compound	symmetry	functional	average volume per atom [Å^3/atom]
Zr4TiCrN6	C2/m	r²SCAN	11.5
Cd4MgHgSe4Te2	Pmm2	r²SCAN	30.6